{"formula": "V3Sn2", "sg": "R-3m", "xc": "DFT (r2SCAN)", "largest atomic moment [μB]": 1.74, "magnetisation [T]": 0.00, "size of the spin polarisation at Fermi level [%]": 0.00, "lead of parallel spins over the best other order [meV per magnetic atom]": -38.3}